1. CdZnS2 [P3m1]: GGA-PBEsol G_VRH 23.18 GPa, Young's modulus (Voigt–Reuss–Hill average) 62.38 GPa, C11 95.45 GPa, C12 52.04 GPa, C13 46.75 GPa
2. ScSbSe2Te, two-dimensional structure, both in-plane lattice constants changed by +0.5%: HSEsol calculated direct band gap 1.722 eV